Computed values

1. CrTiNbN3 [P3m1], (11-20)-plane biaxial strain: -2%: PET-OMat-S (machine-learned potential) energy relative to the unstrained structure 11.43 meV atom⁻¹, half-trace of the in-plane stress tensor (compression negative) -9.822 GPa
2. InGaN2 [P-4m2]: DFT-PBEsol softest optical mode frequency at q = 0 (negative if unstable) 146.0 cm⁻¹
3. LuYO3 [P3m1], +0.5% uniaxial strain along [11-20]: DFT-PBEsol a-axis lattice constant 3.589 angstrom, c 5.740 angstrom, mass per unit volume 8.055 g/cm3, average distance from each atom to its closest neighbor 2.225 angstrom, shortest Lu–neighbor distance in the first coordination shell 2.143 angstrom, ⟨ε⊥⟩ -0.217 %
4. La2RuVO6 [P4/mmm]: MACE-MPA-0 (machine-learned potential) (remark: without LO-TO splitting) highest Γ-point phonon frequency 639 cm⁻¹
5. InGa2AlO6 [Cm]: DFT-PBE volume per atom 11.5 Å³/atom
6. La2ScAlO6 [I4/m], uniaxially strained by +1% along [100]: DFT-PBEsol orientationally averaged effective hole mass (harmonic average) 0.962 m₀, energy relative to the unstrained structure 0.803 meV atom⁻¹, uniaxial tensile stress (negative in compression) 2.366 GPa
7. FeCo2Ni [P4/mmm]: RPBE density of states N(E) averaged over approximately EF ± 0.2 eV 0.856 states/eV per atom, spin polarization P close to the Fermi level -58.23 %, maximum spin magnetic moment on a single atom 2.537 Bohr magnetons
8. β-quartz GeO2 [P6222]: LAK (remark: doubtful: it includes the strain energy of another functional's geometry) relative total energy (P63/mmc phase taken as zero) -75.79 meV atom⁻¹